Ti13Nb3 (space group Amm2), Mo substituting for Ti (site 1 of 7), 1 in 26 by r2SCAN+SOC (remark: doubtful: it includes the strain energy of another functional's geometry) -> ΔE_sub -0.18 eV
Ge3 Ni4 Si1 Y2 (space group P-4m2), substitutional Au impurity at the Ni site (site 2 of 3), 1-in-16 replacement by PET-OMat-S (machine-learned potential) -> ΔE_sub 0.46 eV